Simulation summary

Q: What does r2SCAN meta-GGA give for Ag6CdGa [P4/mmm] (at the lattice parameters of Ag6ZnGa)?
A: The mean density of states in a window of roughly ±0.2 eV centred on E_F is 0.293 states/eV per atom.

Task: estimate the PBE+U result for NaCdVO4 [Cmcm].
Answer: formation energy from the elements -2.13 eV atom⁻¹

Task: estimate the GGA-PBEsol result for CrFe2Ni9 [P4/mmm].
Answer: formation energy from the elements -0.05 eV atom⁻¹

Q: What does GGA-PBEsol give for C6H28N6S6Ge2 [P-1] (on the lattice of C6H28N6S6Sn2)?
A: The lowest zone-center optical phonon frequency (negative if imaginary) is 41.40 cm-1, the average ε_∞ is 3.323 and the mean long-wavelength refractive index is 1.823.

Q: What does CHGNet 0.3.0 (machine-learned potential) give for ZrB12 [Fm-3m] (+2.4% biaxial strain in the (111) plane)?
A: The lowest zone-center optical phonon frequency (negative if imaginary) is -99.28 cm-1.

Q: What does HSE06 hybrid DFT give for Nb6AgAu3 [Amm2]?
A: The calculated bandgap is 0.00 eV.

Task: estimate the PET-OMAD-S (machine-learned potential) result for Ca2AgPd3Al4 [P-4m2].
Answer: elastic constant C44 28.51 GPa, ν (Hill average) 0.385, polycrystalline P-wave velocity 4.601 km s⁻¹, polycrystalline shear wave velocity 1.988 km s⁻¹ and elastic Debye temperature θ_D 251.1 K

Q: What does PBE0 give for B2AsSb [Aem2]?
A: The calculated bandgap is 2.16 eV.